Task: estimate the r2SCAN with half a core hole result for an O atom (neighbours Ga at 1.83 Å (which has 4 O), Ga at 1.93 Å (5 O), Ga at 1.99 Å (5 O); 2.71 Å from the defect) at an O vacancy (charge +2; the missing O was bonded to 1 In and 2 Ga; nearest metals In at 2.0 Å, Ga at 2.7 Å, Ga at 3.0 Å, Ga at 3.2 Å and Ga at 3.7 Å) in InGaZnO$_4$ (amorphous, low density, 4.75 g/cm³) (1 eV broadening, energy scale calibrated to ZnO's measured peak) (remark: such values missed their lab check; a learned potential made the glass; includes a lasting rearrangement of the glass).
Answer: E$_{onset}$ (O K-edge, σ = 0.25 Mb) 532.37 eV, centroid energy of the O K-edge absorption spectrum between 528 and 548 eV 539.29 eV, photon energy of the 1st of 3 absorption maxima at the oxygen K edge 535.1 eV, O K-edge photoabsorption peak location (no. 2 of 3) 536.8 eV and energy of the 3rd of 3 absorption maxima at the oxygen K edge 540.1 eV

Q: What does r2SCAN with a full core hole give for an O atom (neighbours Ga at 1.81 Å (which has 4 O), Zn at 1.90 Å (4 O), Zn at 1.90 Å (4 O); 3.13 Å from the defect) at an O vacancy (charge +2; the missing O was bonded to 2 Ga and 2 Zn; nearest metals Ga at 2.1 Å, Zn at 2.2 Å, Ga at 2.4 Å, Ga at 3.5 Å and Zn at 3.5 Å) in non-crystalline Ga-Zn oxide of metal composition Ga:Zn = 2:1 (1 eV broadening, energy scale calibrated to ZnO's measured peak) (remark: such values missed their lab check; a learned potential made the glass; includes a lasting rearrangement of the glass)?
A: The E$_{onset}$ (O K-edge, σ = 0.25 Mb) is 532.19 eV, the centroid energy of the O K-edge absorption spectrum between 528 and 548 eV is 538.69 eV and the photon energy hν of the single maximum in the O K-edge photoabsorption cross-section is 537.6 eV.